First-principles data

Task: estimate the PBEsol result for a (11-20) film of titanium gallium nitride (Ti2GaN) (~9 Å thick, indexed on the ordered crystal's axes, outermost Ti replaced by Zr).
Answer: mean NN distance 2.203 Å, z_max − z_min of the atomic positions 7.676 Å and distance from a substituted site to the nearest host atom in the film 2.032 Å

Q: What does r²SCAN give for the (10-10) face of CaMg6Y2 intermetallic [P6/mmm] (d_slab = 15.6 Å)?
A: The mean NN distance is 3.155 Å, the geometric slab thickness excluding atomic radii is 13.31 Å and the closest atom–atom distance is 2.946 Å.

Task: estimate the r²SCAN result for the (110) surface of InBi [I4/m] (8.5 Å film).
Answer: mean NN distance 3.183 Å, geometric slab thickness excluding atomic radii 7.260 Å and closest atom–atom distance 3.149 Å

Q: What does r²SCAN give for the (0001) face of iridium zinc germanide (IrZn2Ge) [P63/mmc] (d_slab = 16.4 Å)?
A: The mean NN distance is 2.506 Å, the geometric slab thickness excluding atomic radii is 14.72 Å and the closest atom–atom distance is 2.399 Å.

Q: What does r²SCAN give for the (001) face of Au5Ag2 intermetallic [C2/c] (d_slab = 3.7 Å)?
A: The mean NN distance is 2.753 Å, the geometric slab thickness excluding atomic radii is 2.595 Å and the closest atom–atom distance is 2.744 Å.

Task: estimate the r²SCAN result for the (100) face of Ta5Ru intermetallic [C2/m] (d_slab = 14.5 Å).
Answer: mean NN distance 2.734 Å, geometric slab thickness excluding atomic radii 12.74 Å and closest atom–atom distance 2.633 Å

Q: What does PBEsol give for the (11-20) face of Co2Pd3Ni2 intermetallic [R3m] (d_slab = 5.2 Å)?
A: The mean NN distance is 2.403 Å, the geometric slab thickness excluding atomic radii is 4.161 Å and the closest atom–atom distance is 2.305 Å.

Task: estimate the PBEsol result for the (100) surface of BaInGa2Ge [C2] (7.2 Å film).
Answer: mean NN distance 2.789 Å, geometric slab thickness excluding atomic radii 5.293 Å and closest atom–atom distance 2.548 Å

Q: What does r²SCAN give for the (10-10) face of silver manganese selenide (AgMnSe2) [P-3m1] (d_slab = 6.5 Å)?
A: The mean NN distance is 2.613 Å, the geometric slab thickness excluding atomic radii is 5.350 Å and the closest atom–atom distance is 2.542 Å.

Task: estimate the rVV10 result for a sheet of tin hafnium fluoride (Sn2HfF8) [C2/m] (2-layer-thick film).
Answer: mean NN distance 2.073 Å, z_max − z_min of the atomic positions 7.996 Å and average interlayer spacing 4.958 Å

Task: estimate the r²SCAN+D3(BJ) result for a sheet of indium gallium selenide (InGaSe3) [C2/m] (1 layer thick).
Answer: mean NN distance 2.469 Å, z_max − z_min of the atomic positions 8.522 Å, a 3.836 Å and b 13.24 Å

Q: What does r²SCAN give for the (10-10) face of CoPd intermetallic [P-3m1] (d_slab = 9.1 Å)?
A: The mean NN distance is 2.464 Å, the geometric slab thickness excluding atomic radii is 8.931 Å and the closest atom–atom distance is 2.331 Å.

Task: estimate the PBEsol result for the (11-20) surface of CoPt2Cu2 [R3m] (6.7 Å film).
Answer: mean NN distance 2.480 Å, geometric slab thickness excluding atomic radii 5.289 Å and closest atom–atom distance 2.286 Å

Q: What does HSE06 give for the (010) face of Al3BNP3 [Cm] (d_slab = 7.0 Å)?
A: The mean NN distance is 1.934 Å, the geometric slab thickness excluding atomic radii is 6.463 Å and the closest atom–atom distance is 1.434 Å.

Task: estimate the PBEsol result for the (11-20) face of yttrium selenide (Y3Se2) [R-3c] (d_slab = 13.7 Å).
Answer: mean NN distance 2.740 Å, geometric slab thickness excluding atomic radii 11.70 Å and closest atom–atom distance 2.650 Å

Q: What does HSE06 give for the (110) face of LiSb3O4Cl2 [Amm2] (d_slab = 3.7 Å)?
A: The mean NN distance is 2.098 Å, the geometric slab thickness excluding atomic radii is 2.732 Å and the closest atom–atom distance is 1.924 Å.